- interstitial W in amorphous Pd₇₈Cu₆Si₁₆, relaxed from the largest voids, mean over sites: DFT (r2SCAN) (remark: a learned potential made the glass) q_Bader(W) at the energy minimum 1.17 e, atomic volume of W at its relaxed site from Bader analysis 13.4 Å^3, atomic magnetic moment of W at a local energy minimum 0.0 μB, shortest interatomic distance from W after relaxation 2.46 Å
- slab of orthorhombic Hf₀.₅Zr₀.₅O₂ between the (001) faces of two tungsten electrodes, W atom (bonded to 13 W at 2.65 to 3.29 Å and 1 Hf at 3.47 Å; 1.4 Å into the electrode from the electrode's outer plane that the polarization points towards) in a stack: DFT (r2SCAN) (remark: one small model of the interface) Bader atomic charge QB(W) in the electronic ground state 0.04 e
- clean (110) surface of tungsten, surface W atom (bonded to H and 10 W, and to C of the adsorbate; level with the adsorbate-free surface's top heavy atom; one of 3 alike) beside intact adsorbed (2,4-dimethylpentadienyl)(ethylcyclopentadienyl)ruthenium, coverage 0.88 per nm²: r2SCAN on r2SCAN+rVV10 geometries (remark: partly dissociated, with a bond stretched by over 18%) Bader effective charge of tungsten in the ground state 0.15 e, W Bader charge (core-hole state, incl. hole charge) -0.44 e, initial-state W 4f7/2 CLS range over like atoms (max − min) 0.09 eV
- tantalum heminitride (space group P3̄1m), W_{Ta}: DFT (r2SCAN) Bader charge on W 0.32 e, magnetic moment on the W atom 0.0 μB, relaxation volume -1.7 Å^3, minimum W-N distance 2.10 Å